{"formula": "InGaTe2", "sg": "R-3m", "case": "Cd substituting for In, 1 in 13", "xc": "PBE", "remark": "doubtful: it includes the strain energy of another functional's geometry", "substitution energy E_sub [eV]": -0.03}
{"formula": "WMoS2Se2", "sg": "Pm", "case": "Sb substituting for Se (site 1 of 4), 1 in 8", "xc": "optB88-vdW", "remark": "doubtful: it includes the strain energy of another functional's geometry", "substitution energy E_sub [eV]": 2.05}
{"formula": "SiGe5C6", "sg": "P31m", "case": "N substituting for C (site 2 of 3), 1 in 18", "xc": "r2SCAN+rVV10", "remark": "doubtful: it includes the strain energy of another functional's geometry", "substitution energy E_sub [eV]": 0.76}
{"formula": "ScInGa₂O₆", "sg": "R3", "case": "Cd-on-In substitution, 1 in 4", "xc": "MACE-MPA-0 (machine-learned potential)", "substitution energy E_sub [eV]": 2.05}
{"formula": "TiSi₂O₆", "sg": "C2", "case": "Er-on-Ti substitution, 1 in 4", "xc": "PBEsol", "substitution energy E_sub [eV]": 2.20}
{"formula": "Si8C5Ge3", "sg": "P-4", "case": "N substituting for C (site 4 of 4), 1 in 10", "xc": "PBE", "remark": "doubtful: it includes the strain energy of another functional's geometry", "substitution energy E_sub [eV]": -0.16}
{"formula": "Ta₂Nb₂C₃", "sg": "R3m", "case": "Mn-on-Nb substitution (3-fold site), 1 in 8", "xc": "r2SCAN+rVV10", "substitution energy E_sub [eV]": 1.05}
{"formula": "AgAl₅", "sg": "C2/m", "case": "Cd-on-Ag substitution, 1 in 6", "xc": "PBEsol", "substitution energy E_sub [eV]": 0.61}
{"formula": "Sn₂HfGeN₄", "sg": "Cm", "case": "In-on-Ge substitution, 1 in 4", "xc": "SCAN", "remark": "doubtful: it includes the strain energy of another functional's geometry", "substitution energy E_sub [eV]": 1.29}
{"formula": "TiMoCN", "sg": "P3m1", "case": "vanadium-on-Mo substitution, 1 in 9", "xc": "r2SCAN", "remark": "doubtful: the cells may differ in a second way, such as a distortion that only some of them made, so their differences needn't come from the stated change", "substitution energy E_sub [eV]": -1.13}
{"formula": "CdHg₂Se₃", "sg": "P3m1", "case": "Bi-on-Hg substitution (site 1 of 2), 1 in 8", "xc": "PBEsol", "remark": "doubtful", "substitution energy E_sub [eV]": 0.79}
{"formula": "rhombohedral perovskite CsGeBr₃", "case": "Bi-on-Ge substitution, 1 in 7", "xc": "r2SCAN", "remark": "doubtful: it includes the strain energy of another functional's geometry", "substitution energy E_sub [eV]": 0.97}
{"formula": "MgInAlO₄", "sg": "R3m", "case": "Sn-on-Al substitution, 1 in 4", "xc": "LDA", "remark": "doubtful: it includes the strain energy of another functional's geometry", "substitution energy E_sub [eV]": 5.39}
{"formula": "CuAl2-type Ta2Ni", "sg": "I4/mcm", "case": "Zn substituting for Ni, 1 in 8", "xc": "AM05", "remark": "doubtful: it includes the strain energy of another functional's geometry", "substitution energy E_sub [eV]": 1.00}
{"formula": "GeSi2N4", "sg": "Imma", "case": "Al substituting for Ge, 1 in 4", "xc": "r2SCAN", "remark": "doubtful: it includes the strain energy of another functional's geometry", "substitution energy E_sub [eV]": -1.75}
{"formula": "In6P5Sb", "sg": "P1", "case": "Sn substituting for P (site 4 of 5), 1 in 15", "xc": "PBEsol", "substitution energy E_sub [eV]": 1.39}
{"formula": "Mo₂SeTe₃", "sg": "P3m1", "case": "Sb-on-Te substitution (site 6 of 6), 1 in 18", "xc": "PET-OMat-S (machine-learned potential)", "remark": "doubtful: it includes the strain energy of another functional's geometry", "substitution energy E_sub [eV]": 0.86}
{"formula": "Ag₂PdO₂", "sg": "C2/m", "case": "Li-on-Pd substitution, 1 in 7", "xc": "SevenNet-0 (machine-learned potential)", "substitution energy E_sub [eV]": -2.08}
{"formula": "CoWP", "sg": "Pnma", "case": "Mn-on-Co substitution, 1 in 8", "xc": "r2SCAN", "remark": "doubtful: it includes the strain energy of another functional's geometry", "substitution energy E_sub [eV]": 0.22}
{"formula": "InGa₂AlO₆", "sg": "R3", "case": "Ge-on-Al substitution, 1 in 4", "xc": "LAK", "remark": "doubtful: it includes the strain energy of another functional's geometry", "substitution energy E_sub [eV]": 5.68}
{"formula": "Sc₂MnSe₄", "sg": "I4₁/amd", "case": "Sb-on-Mn substitution, 1 in 4", "xc": "SevenNet-0 (machine-learned potential)", "substitution energy E_sub [eV]": 1.14}
{"formula": "PdCuSi₂Ge₂", "sg": "R3m", "case": "Sb-on-Si substitution (10-fold site), 1 in 8", "xc": "PET-MAD-S 1.6 (machine-learned potential)", "substitution energy E_sub [eV]": 0.34}
{"formula": "HfGeO₄", "sg": "Cmmm", "case": "Si-on-Ge substitution, 1 in 4", "xc": "PET-OMat-S (machine-learned potential)", "substitution energy E_sub [eV]": -2.35}
{"formula": "Rh₃IrO₈", "sg": "C2/m", "case": "Al-on-Rh substitution (site 1 of 2), 1 in 6", "xc": "PET-OMAD-S (machine-learned potential)", "substitution energy E_sub [eV]": -4.92}